Ga3N2As in I-4m2
functional: GGA-PBEsol
density: 5.938 g cm⁻³
average distance from each atom to its closest neighbor: 2.067 Å
a: 3.464 Å
unit-cell parameter c: 14.55 Å
average distance from the N site to its 4 nearest neighbors: 2.012 Å